Calculated properties

According to Boltzmann equation in r2SCAN, La3GaTe2 (Fddd) has an off-diagonal share of the lattice thermal conductivity at 300 K from r2SCAN Boltzmann transport of 6.98 % and an average relative linewidth ⟨Γ/ω⟩ at 300 K from the r2SCAN phonon Boltzmann equation of 0.54 %.
According to Boltzmann equation in r2SCAN, NaH$_2$AsO$_4$·H$_2$O (P2$_1$2$_1$2$_1$) has an off-diagonal share of the lattice thermal conductivity at 300 K from r2SCAN Boltzmann transport of 47.31 %, a r2SCAN anisotropy ratio (max/min) of the lattice thermal conductivity κ$_L$ at 300 K of 1.26, a lattice thermal conductivity along the least conductive direction at 300 K (r2SCAN) of 1.36 W/(m K), a r2SCAN average phonon linewidth-to-frequency ratio at 300 K of 6.9 % and an average κ$_L$ at 300 K (BTE, r2SCAN) of 1.49 W/(m K).
According to Boltzmann equation in r2SCAN+rVV10, CdInAlSe4 (I-4) has an off-diagonal share of the lattice thermal conductivity at 300 K from r2SCAN Boltzmann transport of 1.45 %, a r2SCAN Boltzmann-transport lattice thermal conductivity anisotropy (highest/lowest direction) at 300 K of 1.25, a r2SCAN BTE phonon thermal conductivity κ$_{ph}$ in the direction of poorest heat conduction at 300 K of 3.83 W/(m K), an average relative linewidth ⟨Γ/ω⟩ at 300 K from the r2SCAN phonon Boltzmann equation of 1.35 % and a mean phonon thermal conductivity κ$_{ph}$ at 300 K calculated using r2SCAN with van der Waals corrections of 4.16 W/(m K).
According to Boltzmann equation in r2SCAN, Na2MgSiO4 (Pc) has an off-diagonal share of the lattice thermal conductivity at 300 K from r2SCAN Boltzmann transport of 8.29 %, a r2SCAN Boltzmann-transport lattice thermal conductivity anisotropy (highest/lowest direction) at 300 K of 1.48, a r2SCAN BTE phonon thermal conductivity κ$_{ph}$ in the direction of poorest heat conduction at 300 K of 5.01 W/(m K), an average relative linewidth ⟨Γ/ω⟩ at 300 K from the r2SCAN phonon Boltzmann equation of 2.20 % and an average κ$_L$ at 300 K (BTE, r2SCAN) of 6.06 W/(m K).